Calculated properties

crystal; symmetry; functional; remark; net spin moment [μB/atom]
In1 La1 S3; Pnma, no. 62; r2SCAN+rVV10; -; 0.00
Li4 Pt1 Sr1; Pmma, no. 51; r2SCAN; -; 0.00
Na1 Te3 Y2; Immm, no. 71; r2SCAN+rVV10; -; 0.00
Cd4ZnS5; R3m; r2SCAN; -; 0.00
Li2P2S6; C2/m; r2SCAN+rVV10; -; 0.00
C4 Ir1 Sc3; C2/m, no. 12; r2SCAN; -; 0.00
Fe3 Sn4; C2/m, no. 12; r2SCAN; -; 0.00
Au1 Pr2 Rh1; P2_1/m, no. 11; r2SCAN; 4f moments left out; 0.00